At the LDA level, a sheet of Si3AsP2 shows an energy of mixing from SiP and SiAs as such sheets of 4.179 meV/atom.